Calculated properties

Q: What does G0W0 from r2SCAN + r2SCAN relaxation energies give for interstitial Cl in Si2CN4 (Aea2) (remark: a lower state may be missing; the host's gap may be too narrow; a doubtful quasiparticle; not converged with the cell's size; not checked against measurements)?
A: The (-/0) CTL above the VBM is 2.28 eV.

Q: What does B3LYP-D4/C-PCM with no outer waters give for [Co(C3H4N2)(H2O)5]²⁺(aq) (octahedral, quartet, ligand bound by 1 ring N, protonated at ring N; ligand, in any protonation state: imidazole)?
A: The Co–N(ring) distance is 2.065 Å, the min. Co–water bond length is 2.133 Å and the max. cobalt–water bond length r(Co–O_w) is 2.155 Å.

Q: What does rev-vdW-DF2//r2SCAN+rVV10 give for the reaction Al(OiPr)* + iPrOH(g) → Al(OiPr)2* + H* (on O) at a top Al atom (originally bonded to 3 O) on pristine α-Al2O3(0001) (surface area of 1.37 nm² per cell) (remark: not checked against measurements)?
A: The reaction energy of ligand uptake is -2.55 eV.

Q: What does r2SCAN-D4/SMD//B3LYP-D4 give for H3PO4-assisted hydrolysis of the Si–N bond in the silicon nitride cluster model Si(OH)2F-NHSiH3 in aqueous solution (plus 3 explicit H2O, etchant conc. 1 M, proceeding associatively) (remark: this method missed its lab check; the change with temperature is unreliable; ωB97M-V's Si-N barriers are far below those from measured etch rates)?
A: The log10 k (Eyring, per bond, k in s⁻¹, 80 °C, 1 M etchant) is 6.5 and the log10 k (Eyring, per bond, k in s⁻¹, 160 °C, 1 M etchant) is 5.8.

Q: What does RPBE-D3//r2SCAN+rVV10 give for HfCp2Cl2 adsorbed on β-Si3N4(0001) with 6.0 NH2 and 6.0 NH per nm² (not dissociated, surface concentration 0.67E14 cm-2) (remark: not checked against measurements)?
A: The adsorption energy (negative if bound) is -0.81 eV.

Task: estimate the scalar-relativistic ωB97M-V result for the isolated neutral Ti–Xe diatomic system (spin-polarized (unrestricted), lowest state found) (remark: unlike r2SCAN's).
Answer: N↑ − N↓ at 0.3 Å separation 2, N↑ − N↓ at 0.35 Å separation 2, N↑ − N↓ at 1.5 Å separation 2, N↑ − N↓ at 1.8 Å separation 2, N↑ − N↓ at 2 Å separation 2 and N↑ − N↓ at 2.2 Å separation 2

Task: estimate the r2SCAN+rVV10//rev-vdW-DF2 result for H atom transfer from adsorbed HCO to the Al-terminated Al3Ti(110) surface, leaving CO* (remark: the same calculation in rev-vdW-DF2 missed its lab check).
Answer: activation energy from the adsorbed reactant 0.64 eV

Q: What does TASK on r2SCAN geometries give for 1.3×10²¹ cm⁻³ Sn-doped SiC (polytype 4H, P63mc, C-site dopant fraction 2.78%) (charge-neutral periodic doping, hexagonal site bonded to 4 silicon atoms, cell fixed to the undoped r2SCAN lattice, dopant site symmetry 3m, no spin-orbit interaction) (remark: not checked against measurements; another form is close in energy, and other methods may prefer it; the valence band edge is ill-defined)?
A: The computed mean energy of the second-lowest impurity band in the gap (above the valence band edge) is 0.76 eV, the computed bottom of the second-lowest impurity band in the gap (above the valence band edge) is 0.54 eV, the computed top of the second-lowest impurity band in the gap (above the valence band edge) is 1.47 eV, the filling of the second-lowest impurity band in the gap is 100 %, the share on Sn of the second-lowest impurity band in the gap is 33 % and the share on Sn's neighbors of the second-lowest impurity band in the gap is 20 %.

Task: estimate the HSE06 hybrid DFT result for Ta5Ni4P4 (I4/m) (r2SCAN structure).
Answer: ballistic-limit conductance per cross-sectional area, current crossing the (001) plane 0.346 ×10¹⁵ S/m², ballistic-limit conductance per cross-sectional area, current crossing the (100) plane 0.271 ×10¹⁵ S/m², ballistic-limit conductance per cross-sectional area, current crossing the (110) plane 0.273 ×10¹⁵ S/m², ballistic-limit conductance per cross-sectional area, current crossing the (101) plane 0.337 ×10¹⁵ S/m² and ballistic-limit conductance per cross-sectional area, current crossing the (111) plane 0.330 ×10¹⁵ S/m²

Q: What does r2SCAN meta-GGA give for a P antisite on the In site in InP (charge +2, Td symmetry, atom: the defect's P, with 4 P as neighbours) (remark: further local modes may be missing)?
A: The highest local vibrational mode (LVM) frequency with only this atom allowed to move is 320 cm⁻¹, the single-atom vibrational frequency along the axis of intermediate stiffness with all other atoms frozen is 320 cm⁻¹ and the Einstein wavenumber along the softest principal axis (all other atoms fixed) is 320 cm⁻¹.

Q: What does ωB97M-V//r2SCAN+rVV10 give for the ligand transfer F* + Hhfac → hfac* + HF, which hands hfac to a top Hf atom (originally bonded to 5 F and 1 O) on amorphous HfO2 with 6.7 F/nm² (surface area of 1.19 nm² per cell) (remark: r2SCAN+rVV10 missed its lab check on barriers; a higher saddle may lie on the way; a lower path may exist; one patch of a glass that a learned potential made; the barrier may be largely the molecule's release from another site; the surface is metastable, as it has a lower form)?
A: The activation energy from the adsorbed state is 1.12 eV, the TS energy relative to separated reactants is -0.34 eV, the transition-state energy relative to the adsorbed products is 0.13 eV and the max_(i<j) (E_j − E_i) along the reaction path, including desorption is 1.12 eV.

Task: estimate the r2SCAN+rVV10 result for hydroxylated low-quartz SiO2(0001) with 9.7 × 10^14 cm⁻² geminal silanols, after adsorbing 5.6 × 10^14 cm⁻² HCl (surface area of 1.44 nm² per cell) (remark: from a provisional projection).
Answer: initial mean ICOHP of intact Si–O backbonds, surface Si later bonded to 1 added Cl -8.92 eV and average Si-O back-bond ICOHP after surface modification (unbroken bonds, surface Si with 1 added Cl) -8.85 eV

Q: What does B2GP-PLYP-D3(BJ)//ωB97X-D3(BJ) give for the gas-phase dissociative ionization e⁻ + GaCpCl2 → GaCl2⁺ + Cp + 2 e⁻ (remark: not checked against measurements)?
A: The E_th (thermochemical, 0 K) is 10.86 eV.

Q: What does r2SCAN meta-GGA give for an O atom (bonded to 2 Ga and 1 Zn; 3.67 Å from the defect) at interstitial H (charge +1; as a hydroxyl; nearest metals Ga at 2.4 Å, Zn at 2.5 Å, Ga at 2.7 Å, Ga at 2.8 Å and Zn at 2.8 Å) in amorphous Ga-Zn oxide (Ga:Zn = 2:1) (remark: such values missed their lab check; a learned potential made the glass; the sign means little, as η is near 1)?
A: The ¹⁷O NMR quadrupolar coupling parameter C_Q is 5.42 MHz and the quadrupole asymmetry parameter η is 0.98.

Task: estimate the r2SCAN meta-GGA result for an O atom (bonded to 2 In and 1 Ga; 2.93 Å from the defect) at interstitial H (charge +1; as a hydroxyl; nearest metals Zn at 2.5 Å, Zn at 2.5 Å, In at 2.8 Å, In at 2.8 Å and Ga at 2.9 Å) in a-InGaZnO4 (low density, 5.24 g/cc) (remark: not checked against measurements; a learned potential made the glass; includes a lasting rearrangement of the glass; without the cell's charged background, about 0.2 eV higher per unit of positive charge; with the core hole its sign may differ).
Answer: O 1s binding energy shift in the initial-state approximation, relative to the O mean in the pristine film 0.09 eV and change in the atom's initial-state O 1s binding energy on introducing the defect 0.06 eV

Q: What does ωB97X-D3(BJ) give for gaseous phenol⁺ (doublet, cation of: phenol)?
A: The lowest net spin N_α − N_β on one CH group (Hirshfeld partitioning) is -0.02 and the maximum Hirshfeld spin population on a single CH group is 0.34.